Computed values

Within LDA+U, AgSbTi2O6 in R3 ((0001) in-plane biaxial strain of -2.25%) (remark: doubtful: it relaxed to a cell whose proportions differ from the given one's by over 8%) is found to have a calculated band gap E_g of 2.05 eV.
Within DFT-PBEsol, delta-PbRbI3 is found to have an average volume per atom of 41.8 Å^3/atom.
Mo3WN4 in P-3m1 ((0001) in-plane biaxial strain of +1%) was studied in TPSS, where its density of states within about 0.2 eV of the Fermi energy equals 0.371 states/eV per atom.
TiSc2SrO6 in R32 was studied in SevenNet-l3i5 (machine-learned potential), where its average volume per atom equals 12.9 Å^3/atom.